DFT results

According to HSE06, Mg4ZnSe5 (space group Cmc21) has a calculated band gap of 3.38 eV. At the r²SCAN level, orthorhombic intermetallic Mn14FeGa (001) (space group #65) shows a surface formation energy of 1.61 J m⁻². At the r²SCAN level, cubic intermetallic SrCd (space group #221) shows a ρ of 5.03 g cm⁻³, an energy above the lowest-energy combination of other phases of -12 meV atom⁻¹, an atomisation energy per atom of 1.77 eV/atom and a DOS at the Fermi level of 0.69 per eV per atom. According to r²SCAN, hexagonal nickel hafnium antimonide Ni2HfSb (space group #194) has a ρ of 11.15 g cm⁻³, an energy above the lowest-energy combination of other phases of 50 meV atom⁻¹, an atomisation energy per atom of 5.09 eV/atom and a DOS at the Fermi level of 0.66 per eV per atom. According to r²SCAN, cubic gallium aluminum phosphide GaAl3P4 (space group #215) has a formation energy from the elements of -0.69 eV/atom. At the r²SCAN level, a neutral Pd vacancy in Sr2PdTl3 (space group Cm) shows a net magnetic moment of the vacancy supercell relative to the pristine supercell of 0.00 Bohr magnetons. At the the study of adsorption in HSE06+D4 (starting from r2SCAN+rVV10's structures) level, rhombohedral lithium terbium sulfide LiTbS2 (10-14) (space group #166) (slab: large) shows an E_ads of CO (HSE06+D4) of -0.47 eV. At the r2SCAN+U level, triclinic yttrium copper oxide Y3CuO6 (1-10) (space group #2) shows an ionization energy of 6.15 eV. At the r²SCAN level, the (111) surface of TaGa (space group Cmcm) shows a surface formation energy of 1.72 J m⁻². At the r2SCAN+rVV10 level, monoclinic barium gallium telluride Ba2GaTe4 (space group #14) shows a modulus of rigidity of 13 GPa and a Young's modulus of elasticity of 33 GPa. According to QSGW with the vertex, monoclinic Zn3TeSe2 (space group #9) has an Eg (QSGW with vertex corrections) of 2.77 eV and a smallest direct gap in vertex-corrected quasiparticle self-consistent GW of 2.77 eV. At the r2SCAN+rVV10 level, monoclinic Ga3RuN20O56 (space group #5) (remark: the magnetic order is undecided) shows a largest local moment of 0.64 Bohr magnetons, a saturation magnetic polarisation Js of 0.01 T and an E(lowest non-FM order) − E(FM) of 0.0 meV per magnetic atom. According to r2SCAN+rVV10, Nb2VSe4 (space group C2/m) has a ρ of 6.69 g cm⁻³, an energy above the lowest-energy combination of other phases of 15 meV atom⁻¹, an atomisation energy per atom of 5.25 eV/atom and a DOS at the Fermi level of 0.31 per eV per atom. At the r²SCAN level, V_Cd^{×} in tetragonal CdBeGe2As4 (space group #82) (under cadmium-rich conditions) shows a defect formation energy of 2.09 eV. At the r²SCAN level, cubic intermetallic MgPdSn (space group #216) shows a calculated band gap of 0.00 eV. According to DD-r2SCANH with spin-orbit coupling, monoclinic lithium magnesium aluminum selenide LiMgAlSe3 (space group #4) has a DD-r²SCANH direct–fundamental gap difference Eg,dir − Eg of 0.00 eV.